- Y₃In₂Ga₃O₁₂ garnet, (100) facet: r²SCAN surface energy per unit area 1.55 J/m^2
- orthorhombic Cu₂ZnGeS₄, (110) facet: r2SCAN+rVV10 surface energy per unit area 0.50 J/m^2
- Er₃InN in Pm3̄m, (211) facet: PBEsol surface energy per unit area 1.62 J/m^2
- Mn₅Ga₃ in P6₃/mcm, (101̄2) facet: r²SCAN surface energy per unit area 1.33 J/m^2
- Ca₂Si₂AsP₃ in C2, (210) facet: r²SCAN surface energy per unit area 0.74 J/m^2
- RhSnS in P21/c, (100) surface: r²SCAN surface energy per unit area 1.00 J/m^2
- Y₆C₃Te₂ in C2/m, (131) facet: r²SCAN surface energy per unit area 0.72 J/m^2
- ZrRhCu₂ in I4/mmm, (114) facet: r2SCAN+rVV10 surface energy per unit area 2.33 J/m^2